Computed values

Compound	System	Method	Remark	Result
O-deficient, Gd-doped monoclinic ZrO2 (P21/c), 6.25% of cation sites holding Gd and 1.56% of O sites empty for charge neutrality	coherent with the (001) plane of the polar phase at 0% biaxial strain, in its own most stable orientation, one SQS supercell (Zr30Gd2O63)	r2SCAN+rVV10	not checked against measurements	mean static permittivity (at fixed strain) 19.4; static permittivity normal to the film (at fixed strain, with its long axis along the film's normal and its twofold axis in the film's plane) 16.5; mean optical permittivity 4.82; lowest principal static permittivity (at fixed strain) 16.2; middle principal static permittivity (at fixed strain) 20.5; highest principal static permittivity (at fixed strain) 21.4
elementary step MoF2* + * → MoF* + F* on Mo(321)	-	RPBE//rev-vdW-DF2	this method puts whole depositions too far uphill	reaction energy (each species adsorbed separately) -0.87 eV